First-principles data

Formula; Case; Theory; Remark; Smallest pseudocubic lattice constant [Å]; Intermediate pseudocubic lattice parameter [Å]; Length of the longest pseudocubic cell edge [Å]
monoclinic (P21/c) HfO2 with Gd on 6.25% of the cation sites and compensating vacancies on 1.56% of the O sites; clamped to the polar phase's (001) plane at +3% biaxial strain, in its own lowest orientation, one quasi-random Hf30Gd2O63 cell; LDA; not checked against measurements; 5.067; 5.145; 5.355
P21/c HfO2 co-doped with 6.25% Sc on the cation sublattice and 3.12% F on the anion sublattice; 0 GPa, Hf30Sc2O62F2 quasirandom supercell, single configuration; r²SCAN+rVV10; not checked against measurements; 5.097; 5.175; 5.268
t-phase ZrO2 (space group P42/nmc) with 6.25 cation% Ga and 6.25 cation% Ta; 0 GPa, Zr28Ga2Ta2O64 quasirandom supercell, single configuration; LDA; not checked against measurements; 5.011; 5.019; 5.128
P21/c monoclinic phase of ZrO2 with La dopants at 6.25% of cation sites and charge-neutralizing O vacancies at 1.56% of sites; coherent with the (111) plane of the polar phase at +3% biaxial strain, in its own most stable orientation, one SQS supercell (Zr30La2O63); LDA; not checked against measurements; 4.986; 5.134; 5.340